| Compound | System | Functional | Remark | Log10 of the net rate per site in s⁻¹, ignoring competing reactions (150 °C) | Log10 of the net rate per site in s⁻¹, ignoring competing reactions (250 °C) | Log10 of the net rate per site in s⁻¹, ignoring competing reactions (350 °C) |
|---|---|---|---|---|---|---|
| bare TiN(100) | reaction [C2H3O2]* + Zr(NMe2)4 → NMe2* + [C2H3O2]Zr(NMe2)3* (Zr(NMe2)4 = tetrakis(dimethylamido)zirconium) at a full inhibitor layer of acetic acid (bound by AcOH → C2H3O2* + ½ H2; 5.6 per nm²), 1.78 nm² cell, gas at 10 Pa | transition-state theory on rev-vdW-DF2//r²SCAN+rVV10 | not checked against measurements; a higher saddle may lie on the way; an unconfirmed saddle; its electronic state is in doubt; the product can fall back, so it assumes a further step that takes 1 s; with estimated vibrations | -30.7 | -27.1 | -26.0 |